* cubic O3Sc2, N replacing O, charge +4, C1 symmetry, local vibrational mode: the 2nd highest of 2, an asymmetric O-N-O stretch: r²SCAN (remark: its lab check passed, but had no case like this) harmonic wavenumber 947 cm-1, harmonic LVM frequency (defect nitrogen as ¹⁵N instead of ¹⁴N) 928 cm-1
* clean (100) surface of TiN, Cl atom (bonded to W) of intact adsorbed WCl5, surface concentration Γ = 0.86 nm⁻²: PBEsol ΔSCF on r2SCAN+rVV10 geometries (remark: its lab check passed, but had no case like this; a charge-transfer final state, so the main line may lie higher) BE(Cl 2p3/2) relative to the Fermi edge with single-line experimental calibration 197.74 eV
* ordered GeSe0.75S0.25 in P-1, Y replacing Ge, ordered alloy, 2i site coordinated by 1 S and 2 Se, mean distance 2.53 Å: HSE distance between Y and its nearest neighbor S in the +1 charge state 2.74 angstrom, yttrium displacement from the lattice site in the +1 charge state 0.46 angstrom
* amorphous Al2O3 on amorphous InGaZn4O7, O atom (bonded to 1 Ga at 1.89 Å and 3 Zn at 1.91 to 2.08 Å; 2.9 Å from the defect's centre; 3.8 Å into the amorphous InGaZn4O7 from the interface) at an O vacancy (charge 0; 1.0 Å into the amorphous InGaZn4O7 from the interface) in a stack: HSE06 ΔSCF (remark: atoms' shifts narrowly missed their lab check; one small model of the interface; includes a wider rearrangement of the stack; atoms move off their sites) defect-induced shift in the O 1s binding energy of the same atom -0.04 eV
* GaF3(01-12) at its fivefold site, reaction Ga* + DME(g) → Ga(DME)* (DME = 1,2-dimethoxyethane) at a top Ga atom (originally bonded to 5 F), 2.01 nm² cell: rev-vdW-DF2//r2SCAN+rVV10 (remark: not checked against measurements) energy change on ligand uptake -1.62 eV
* bare In0.5Ga0.5As(110), C atom (bonded to H and 2 C) of intact adsorbed acetylacetone (enol), coverage 0.69 per nm²: PBEsol ΔSCF on r2SCAN+rVV10 geometries (remark: its lab check passed, but had no case like this; the alloy is an ordered stand-in; less sure, as electrons probably drifted into a level that the hole pulls down) C 1s binding energy (referenced to the vacuum level of the adsorbate-free surface, calibrated to one measured line) 289.93 eV
* SiH3SiHSiH3 adsorbate on delta-Ni2Si(100) indexed with b < a < c, Ni termination, precovered with Cl at 5.7 nm⁻², in-plane cell area 1.05 nm²: rev-vdW-DF2 smallest bond length between Si of the adsorbate and Ni of the surface 2.29 angstrom, shortest Si(adsorbate)–Si(surface) bond length 2.88 angstrom, smallest bond length between H of the adsorbate and Ni of the surface 1.56 angstrom, longest silicon-hydrogen bond length in the adsorbate 1.68 angstrom, d(Si–Si) in the adsorbate 2.37 angstrom
* amorphous indium gallium zinc oxide with an atomic ratio of In:Ga:Zn = 2:1:1, Ga atom (bonded to 4 O; 3.49 Å from the defect) at an O vacancy (charge 0; the missing O was bonded to 3 In and 1 Zn; nearest metals In at 1.8 Å, Zn at 2.1 Å, In at 2.3 Å, In at 2.3 Å and Ga at 3.3 Å): HSE06 on r2SCAN geometries (remark: such values missed their lab check; a learned potential made the glass) ⁷¹Ga C_Q 18.4 MHz
* borophosphosilicate glass with three B and two P to 14 Si (modelled as Si28B6P4O75), reaction B-O + H2S → B-SH + H-O of one molecule with one B-O bond, mean over 3 typical bonds: r2SCAN on r2SCAN+rVV10 geometries (remark: barely checked against measurements; the glass is a bond-switching model; probably about 0.2 eV too low, to judge by coupled cluster on molecules; at some sites the attacked bond doesn't fully break) relative TS energy ΔE_TS (w.r.t. the gas-phase reactant and guest-free glass) 2.16 eV, E_act with respect to the molecule's most favorable state next to the bond 1.91 eV
* hexagonal La2O3 in P-3m1, Si on La's site next to interstitial H, charge +2, C1 but nearly Cs symmetry, atom: the defect's Si, with 4 O as neighbours: r²SCAN (remark: may depend on the cell's size and k-points) largest principal self-force constant with all other atoms frozen 44.7 eV/Å², second-largest eigenvalue of the single-atom Hessian (all other atoms frozen) 41.8 eV/Å², self-force constant along the softest principal axis with the rest of the lattice frozen 35.8 eV/Å²
* P-doped ZnO (P63mc, 1.39% of Zn sites substituted, 5.9×10²⁰ cm⁻³), regular array of uncharged dopant atoms, r2SCAN-optimized cell of the undoped host, site point group 3m, spin-orbit effects omitted: TASK on r2SCAN geometries (remark: the same calculation in HSE06 missed its lab check) Burstein–Moss shift of the undoped host at the same electron concentration in the rigid-band approximation 1.584 eV, rigid-band electron optical effective mass of the undoped host at equal carrier density 0.506 m0, unscreened plasmon energy of the undoped host at matched electron density in the rigid-band approximation (RBA) 2.19 eV
* rutile F2Mg, vanadium replacing Mg, using elemental reference phases for the atomic chemical potentials: rev-vdW-DF2 with HSE06 band edges (remark: not checked against measurements) formation energy with the Fermi level at midgap 2.82 eV, thermodynamically stable charge state at E_F = E_VBM + E_g/2 1 e
* glassy GeSe2, one triplet O2 molecule, most stable site in a single supercell, center 3.32 Å from the nearest unperturbed host atom, shortest guest–host distance d(O–Ge) = 3.33 Å: rev-vdW-DF2 on r2SCAN+rVV10 geometries (remark: not checked against measurements; a learned potential made the glass; the search can miss sites where the gas takes an electron or reacts) dissolution energy (referenced to the free gas, negative if favorable) -0.22 eV
* 4H-SiC in P63mc, Au on Si's site, 4H polytype, charge +1, spin 1, on the hexagonal site of Si, about Cs symmetry, nucleus: Si with 4 C at 1.86 to 1.88 Å, 1.86 Å from the atom with the most spin, mean of 2 alike: HSE (remark: the ground state is unsure; the isotropic part lacks core polarization) Si-29 contact hyperfine constant 8.19 MHz, ²⁹Si anisotropic hyperfine parameter b (with A∥ = a + 2b) -0.20 MHz
* Pd at an Ta site in a-Ta50N32O18, unweighted average over sites: r²SCAN (remark: not checked against measurements; a learned potential made the glass; some hops end in hardly any well; sites were chosen for an easy hop of the host's atom) ΔE‡ for the hop into a neighboring Ta vacancy 1.93 eV
* Ti_Zr defect 4.6 Å beneath the Si-terminated (021) surface of ZrSi2, setting with b > a > c: BEEF-vdW on rescaled rev-vdW-DF2 geometries (remark: the same calculation in rev-vdW-DF2 missed its lab check on pure metals) Ti_Zr defect formation energy with chemical potentials from solid Ti and solid Zr 0.53 eV
* Dy2O3 in Ia-3, interstitial Ag, with the pure elements as reservoirs: r2SCAN with HSE06 band edges (remark: a lower state may be missing; the guest's 4f shell is frozen; not checked against measurements) formation energy with the Fermi level at midgap 3.17 eV, thermodynamically stable charge state at E_F = E_VBM + E_g/2 1 e
* wurtzite ZnO in P63mc, N on O's site next to Si on Zn's site, charge +1, Cs symmetry: HSE06 at r2SCAN's lattice ⟨d(Si–O)⟩ over 3 O neighbors of the defect Si 1.685 angstrom, length of the defect's N-Si bond 1.686 angstrom
* OH-terminated m-ZrO2(-111) (4.5 bridging OH nm⁻²), surface Zr atom (bonded to 6 O and H, and to C of the adsorbate; 1.3 Å below the adsorbate-free surface's top heavy atom) beside intact adsorbed ZnEt2, surface concentration Γ = 0.75 nm⁻²: HSE06 ΔSCF on r2SCAN+rVV10 geometries (remark: its lab check passed, but had no case like this; its calibration, in a metal, may not carry over; a bond of the surface opens; less sure for a transition metal in a compound) Zr 3d5/2 binding energy (referenced to the vacuum level of the adsorbate-free surface, calibrated to one measured line) 186.34 eV
* Al in Fm-3m, Co on a lattice site: PBEsol on r2SCAN geometries (remark: not checked against measurements) E_sol(Co) vs. bulk Co -0.62 eV
* amorphous InGaZnO4 with 6.9 OH per nm², reaction O-SnBr3* + H2O → O-SnBr2(OH)* + HBr (co-reactant's ligand exchange; following O-H* + SnBr4 → O-SnBr3* + HBr; the grafted Sn is bonded to three O of the surface), 1.16 nm² cell: transition-state theory on rev-vdW-DF2//r2SCAN+rVV10 (remark: r2SCAN+rVV10 missed its lab check on barriers; a lower path may exist; one patch of a glass that a learned potential made; other bonds change too; the barrier may be largely the molecule's release from another site; the products lie above the transition state; the saddle may be that of another motion) log₁₀ of the first-order rate constant for reaction from the adsorbed state, in s⁻¹, at 400 °C 3.7
* insertion channel of the gas-phase GeH2 + GeCl4 reaction leading to GeH2ClGeCl3: PW6B95-D3(BJ)//ωB97X-D3(BJ) (remark: the same calculation in ωB97M-V missed its lab check on activation energies) singlet TS enthalpy relative to isolated reactants (T = 298 K) -14.7 kJ mol⁻¹
* HfZrO4 in Pc, W on Hf's site, polar orthorhombic phase, Hf and Zr in alternate (001) planes, charge -2, spin 1, about C1 symmetry, nucleus: O with 2 Zr at 2.12 to 2.24 Å, 1 W at 2.18 Å and 1 Hf at 2.24 Å, 2.18 Å from the atom with the most spin: HSE (remark: this charge is never the stable one; the sign means little, as η is near 1) ¹⁷O NQCC 1.38 MHz, EFG asymmetry parameter η 0.92
* AlSb in F-43m, magnesium on the aluminum sublattice at the Al-core 30° Shockley partial dislocation, Burgers vector 1/6⟨112⟩, line along ⟨110⟩, glide plane (111), core structure: glide set, with its core atoms paired along the line, one defect per 17.5 Å of line: r²SCAN (remark: not checked against measurements; includes the potential of a charged line, which depends on the cell) charge transition level ε(+1/-1) at the dislocation core, relative to the bulk VBM 0.47 eV
* N dangling bond backed by three Ga, with the N replaced by Se, near the Si3N4/polar Al0.25Ga0.75N interfaces, interface 2 (Si3N4 on N-polar Al0.25Ga0.75N(000-1)), 1.0 Å into the Al0.25Ga0.75N: HISS (remark: one site in one model; shallow levels aren't counted) thermodynamically stable charge state for E_F at the Al0.25Ga0.75N valence band maximum 2 e, q(E_F = E_CBM), Al0.25Ga0.75N 0.00 e
* the aqueous cleavage of the Si-Si bond of Si(OH)3-SiH2SiH3 (a cluster model of silicon) by water, 3 further explicit waters, in pure water, an alternative to the lowest path found, associative path: DLPNO-CCSD(T)/CBS//B3LYP-D4 plus ωB97M-V/SMD solvation (remark: this method missed its lab check) ΔG‡(25 °C, largest rise from reactants or any earlier minimum) 111.2 kJ mol⁻¹
* amorphous indium gallium zinc oxide with an atomic ratio of In:Ga:Zn = 2:1:2, O atom (bonded to 1 In and 3 Zn; 2.79 Å from the defect) at an O vacancy with one H 2.2 Å away (charge -1; as H on metal; the missing O was bonded to 1 In and 3 Zn; the metals nearest to the vacant site are Zn at 1.5 Å, In at 1.9 Å, Zn at 2.4 Å, Zn at 2.5 Å and Zn at 3.7 Å): LAK on r2SCAN geometries (remark: such values missed their lab check; a learned potential made the glass; metals trap two of the electrons, and in HSE06 such forms are almost never as stable as charge +1) ¹⁷O QCC (C_Q) 4.25 MHz
* N vacancy near the interface of Si3N4 on the polar faces of GaN, depth 0.8 Å in GaN, interface 2 = N-polar (000-1) GaN meeting Si3N4, 3 Ga + 1 Si nearest neighbours: HISS (remark: one site in one model; not converged with the cell's size; the same calculation in HSE06 missed its lab check) effective correlation energy U for defect charge q = 0 -0.96 eV, effective correlation energy U for defect charge q = -1 1.43 eV, effective correlation energy U for defect charge q = -2 0.15 eV
* amorphous indium gallium zinc oxide with an atomic ratio of In:Ga:Zn = 1:2:1, O atom (bonded to 1 In, 2 Ga and 1 Zn; 2.51 Å from the defect) at interstitial H (charge +1; as a hydroxyl; nearest metals Ga at 2.4 Å, Ga at 2.5 Å, Zn at 2.9 Å, In at 3.1 Å and Ga at 3.2 Å): HSE06 on r2SCAN geometries (remark: such values missed their lab check; a learned potential made the glass) ¹⁷O QCC (C_Q) -2.30 MHz
* polar orthorhombic (Pca21) Hf0.5Zr0.5O2 with Ba on 3.12% of the cation sites and compensating vacancies on 1.56% of the O sites, clamped to the polar phase's (001) plane at 0% biaxial strain, in its own lowest orientation, one quasi-random Zr16Hf15BaO63 cell: r2SCAN+rVV10 effective CN of Ba 7.0, mean bond length around Ba 2.596 angstrom, effective CN of Hf 6.7, mean bond length around Hf 2.129 angstrom, effective CN of Zr 6.6, mean bond length around Zr 2.144 angstrom
* Co(CO) adsorbed on Al/Co-terminated CoAl(110) precovered with 6.6 Al(CH3) per nm², 0.91 nm² cell: r2SCAN+rVV10//rev-vdW-DF2 (remark: the same calculation in rev-vdW-DF2 missed its lab check on clean surfaces; the slab's lower magnetic state isn't used) formation energy w.r.t. Co(s) + CH4(g) + H2O(g) + H2(g) 1.19 eV
* AlF3, primary knock-on fluorine atom, α-AlF3, 2-fold coordinated by Al, 176-atom supercell at 0 K, recoil along [0.76 0.24 -1 0.91], 28° from the nearest bond direction, impact parameter 0.7 Å to the F atom 5.0 Å ahead, single trajectory at 46.9 eV recoil energy: HSE06 on r2SCAN geometries (remark: not checked against measurements) stored energy E_stored of the displacement damage after structural relaxation 5.56 eV